Computed values

TASK gives defect complex V_O + 2 H near the heterointerface of an amorphous Al<sub>2</sub>O<sub>3</sub> film on amorphous InGaZn<sub>4</sub>O<sub>7</sub> (d<sub>int</sub> = 1.0 Å (in a-InGaZn<sub>4</sub>O<sub>7</sub>, from interface #1)) (remark: one site in one model; the glass itself may hold the carrier; the same calculation in HSE06 missed its lab check) a Fermi level above the amorphous InGaZn<sub>4</sub>O<sub>7</sub> VBM at which charge states +2 and 0 have equal formation energy of 2.17 eV.

TASK predicts that V_O defect in the interface region of a-HfO<sub>2</sub> on a-InGaZn<sub>4</sub>O<sub>7</sub> (d<sub>int</sub> = 6.7 Å (in a-InGaZn<sub>4</sub>O<sub>7</sub>, from interface #1)) (remark: one site in one model; one charge is only metastable; a lower structure may be missing; the same calculation in HSE06 missed its lab check) has a Fermi level above the amorphous InGaZn<sub>4</sub>O<sub>7</sub> VBM at which charge states +2 and +1 have equal formation energy of 3.70 eV.